{"compound": "PbMo6Se8 Chevrel phase", "method": "r2SCAN meta-GGA", "reflectivity at 450 nm [%]": 43, "reflectivity at 550 nm [%]": 41, "reflectivity at 633 nm [%]": 41, "reflectivity at 650 nm [%]": 41}
{"compound": "monoclinic Ca4MnFe3O10", "space_group": "P21/c, no. 14", "method": "r2SCAN+U shifted to the HSE06 gap", "n(589 nm) at 34° from c": 2.09, "refractive index for 589 nm light polarised parallel to the b-axis": 2.09, "index of refraction at 589 nm along a principal axis tilted 54° from a": 2.14}
{"compound": "orthorhombic SrZnGa", "space_group": "Imm2, no. 44", "method": "r2SCAN meta-GGA", "Sr 4d PDOS at E_F (states/eV/Sr atom)": 0.57, "Zn 3d PDOS at E_F (states/eV/Zn atom)": 0.007, "Ga 4s PDOS at E_F (states/eV/Ga atom)": 0.022, "Ga 4p PDOS at E_F (states/eV/Ga atom)": 0.34}
{"compound": "Fe7Co", "space_group": "Immm", "method": "r2SCAN meta-GGA", "remark": "metallic, and in good metals electrons carry most of the heat", "carrier thermal conductivity LσT at 300 K calculated with PBEsol [W/mK]": 88, "bulk-to-shear modulus ratio": 2.41, "longitudinal elastic wave velocity (v_l) [km s⁻¹]": 5.90, "sound velocity v_T (shear mode) [km s⁻¹]": 3.05, "Debye-averaged speed of sound [km s⁻¹]": 3.42, "T_Debye [K]": 450, "minimum phonon thermal conductivity [W/mK]": 1.3}
{"compound": "orthorhombic Y5Mo2O12", "space_group": "Pmn21, no. 31", "method": "r2SCAN+U", "4d-projected electron count per Y site in the occupied bands": 1.1, "occupied Y 4d band center relative to the valence band maximum [eV]": -3.64, "4d-projected electron count per Mo site in the occupied bands": 3.7, "occupied Mo 4d band center relative to the valence band maximum [eV]": -4.54, "2p-projected electron count per O site in the occupied bands": 4.9, "occupied O 2p band center relative to the valence band maximum [eV]": -3.42}
{"compound": "monoclinic Sr2ZnTeO6", "space_group": "C2/m, no. 12", "method": "r2SCAN meta-GGA", "electron density-of-states effective mass [m_0]": 0.36, "effective conduction band density of states (300 K) [cm⁻³]": 5.5e+18, "energy difference between the first and second conduction bands [eV]": 3.98, "hole effective mass [m_0]": 1.9, "density of states effective mass of holes [m_0]": 5.0, "effective density of states for holes at T = 300 K [cm⁻³]": 2.8e+20}
{"compound": "tetragonal ReNCl4", "space_group": "I4, no. 79", "method": "r2SCAN+rVV10 shifted to the HSE06 gap", "static index of refraction (electronic only)": 2.49, "high-frequency dielectric constant ε_∞": 6.19, "n(589 nm)": 3.97, "birefringence Δn at long wavelengths": 0.346, "birefringence value (Δn) at λ = 589 nm": 2.071, "direct-transition absorption onset at α = 1 × 10⁴ cm⁻¹ [eV]": 2.09}
{"compound": "orthorhombic Sc2NiCuGa4", "space_group": "Amm2, no. 38", "method": "r2SCAN meta-GGA", "Sc 3d PDOS at E_F (states/eV/Sc atom)": 0.49, "Ni 3d PDOS at E_F (states/eV/Ni atom)": 0.21, "Cu 3d PDOS at E_F (states/eV/Cu atom)": 0.066, "Ga 4s PDOS at E_F (states/eV/Ga atom)": 0.013, "Ga 4p PDOS at E_F (states/eV/Ga atom)": 0.15}
{"compound": "hexagonal Eu2AtBr3", "space_group": "P63mc, no. 186", "system": "151Eu Mössbauer spectrum", "method": "r2SCAN+rVV10", "mean IS (vs. EuF3) [mm/s]": -13.6}
{"compound": "monoclinic CsRbSiO3", "space_group": "C2/m, no. 12", "method": "r2SCAN meta-GGA", "ΔE_hull [meV per atom]": 16, "crystal binding energy relative to isolated atoms [eV atom⁻¹]": 4.91, "ρ_calc [g/cm^3]": 4.16}
{"compound": "Tl2S5", "space_group": "P212121", "method": "r2SCAN+rVV10", "NN S–S separation [Å]": 2.05, "Tl–S nearest-neighbor distance [Å]": 3.03}
{"compound": "monoclinic TlCaVS4", "space_group": "P21/m, no. 11", "method": "r2SCAN+rVV10", "m_e*[010] [m_0]": 0.83, "electron effective mass in a direction tilted 15 degrees from the a axis [m_0]": 1.5, "effective electron mass at 15° to the ab-plane normal [m_0]": 5.9}
{"compound": "double perovskite Sr2AlNbO6", "method": "r2SCAN shifted to the HSE06 gap", "direct-transition absorption onset at α = 10 × 10⁴ cm⁻¹ [eV]": 5.21, "direct contribution to the absorption coefficient at 589 nm [per μm]": 0.00, "limiting efficiency of a 0.5-micrometre-thick solar cell based on the direct absorption spectrum [%]": 0.0}
{"compound": "K3UBr6", "space_group": "P21/c", "method": "r2SCAN+U", "magnetization [T]": 0.093}
{"compound": "tetragonal La5CoSn", "space_group": "P4/mmm, no. 123", "method": "r2SCAN meta-GGA", "C11 [GPa]": 61.2, "C12 [GPa]": 38.5, "C13 [GPa]": 24.4, "C33 [GPa]": 67.7, "C44 [GPa]": -0.2, "C66 [GPa]": 36.4}
{"compound": "orthorhombic CrAsSe", "space_group": "Pca21, no. 29", "method": "r2SCAN meta-GGA", "C44 [GPa]": 53.4, "C55 [GPa]": 52.8, "C66 [GPa]": 53.4}
{"compound": "CeU2O6", "space_group": "Immm", "method": "r2SCAN+U", "reflectivity at 450 nm [%]": 16, "reflectivity at 550 nm [%]": 14, "reflectivity at 633 nm [%]": 14, "reflectivity at 650 nm [%]": 14}
{"compound": "cubic Cu4AgSb", "space_group": "F-43m, no. 216", "method": "r2SCAN meta-GGA", "DOS(E_F) [per eV per atom]": 0.13}
{"compound": "monoclinic K3Nd2TmSe6", "space_group": "C2/m, no. 12", "method": "r2SCAN+rVV10", "m_e*[010] [m_0]": 0.48, "m_e* along a [m_0]": 0.48, "electron effective mass perpendicular to the ab plane [m_0]": 0.73}
{"compound": "monoclinic Tl5InCl6", "space_group": "C2/m, no. 12", "method": "r2SCAN+rVV10 shifted to the HSE06 gap", "static index of refraction (electronic only)": 2.13, "high-frequency dielectric constant ε_∞": 4.52, "n(589 nm)": 2.25, "birefringence Δn at long wavelengths": 0.000, "birefringence value (Δn) at λ = 589 nm": 0.001, "direct-transition absorption onset at α = 1 × 10⁴ cm⁻¹ [eV]": 2.70}
{"compound": "tetragonal K2CrH5", "space_group": "P4/mmm, no. 123", "method": "r2SCAN meta-GGA", "T_MFA [K]": 228, "T_CW [K]": -251, "magnon bandwidth [meV]": 37, "maximum magnon velocity [km s⁻¹]": 20}
{"compound": "triclinic Co5CrO12", "space_group": "P-1, no. 2", "method": "r2SCAN+U+rVV10", "Co–O nearest-neighbor distance [Å]": 1.86, "Cr–O nearest-neighbor distance [Å]": 1.88}
{"compound": "chalcopyrite ZnSnAs2", "measured": "Young's modulus 98 GPa, density 5.53 g/cm³ (298 K, pycnometry)", "method": "r2SCAN+rVV10", "G [GPa]": 35.6, "E [GPa]": 90.3, "ν": 0.27, "ρ_calc [g/cm^3]": 5.55, "bulk modulus B [GPa]": 64.8, "A^U": 0.61}
{"compound": "orthorhombic Cs2Cu2ZrTe4", "space_group": "C222, no. 21", "method": "HSE06 hybrid DFT", "calculated minimum direct band gap [eV]": 2.31, "calculated energy gap including spin-orbit interaction [eV]": 1.87, "calculated lowest direct energy gap with spin–orbit effects [eV]": 2.28}
{"compound": "rhombohedral BaNiIr2", "space_group": "R3m, no. 160", "method": "r2SCAN meta-GGA", "abs(C_Q) for Ni [MHz]": 12.9, "max. NQR freq. (Ni) [MHz]": 6.46}
{"compound": "LiCu3TiSe4", "space_group": "P-43m", "method": "r2SCAN meta-GGA", "bulk modulus B_0 [GPa]": 49}
{"compound": "orthorhombic Y2Rh4Ge3", "space_group": "Cmce, no. 64", "method": "r2SCAN meta-GGA", "mean Y Bader volume [Å^3]": 14.5, "mean Rh Bader volume [Å^3]": 19.2, "mean Ge Bader volume [Å^3]": 15.5}
{"compound": "rutile-type CaCl2", "measured": "CaCl2 (hydrophilite, Pnnm): density 2.15 g/cm³", "method": "r2SCAN+rVV10", "ρ_calc [g/cm^3]": 2.19}
{"compound": "triclinic MgFe3Cr2V(PO4)6", "space_group": "P1, no. 1", "method": "r2SCAN+U", "magnetization [T]": 0.078}
{"compound": "tetragonal Sc2NiAl4Si2", "space_group": "I4/mmm, no. 139", "method": "r2SCAN meta-GGA", "CIELAB lightness": 75, "a*": 1, "CIELAB b*": -2, "CIE 1976 a,b chroma": 2}
{"compound": "tetragonal Sc4Ru5Al", "space_group": "P4/mmm, no. 123", "method": "r2SCAN meta-GGA", "unscreened free-electron (Drude) plasma energy [eV]": 6.10, "minimum Drude plasma frequency over polarization directions [eV]": 4.86, "first (lowest) plasmon energy [eV]": 11.72, "opaque-surface solar absorptance α_sol [%]": 39, "light transmittance τ_v of a 10 nm layer [%]": 39, "hyperbolic bandwidth [eV]": 0.00}
{"compound": "TiNi7", "space_group": "P-6m2", "method": "r2SCAN meta-GGA", "volume per atom [Å^3/atom]": 11.0}